Simulation summary

- Ga3PAs2 (P6_3mc): PBEsol lattice constant a 3.934 Å, lattice constant c 19.48 Å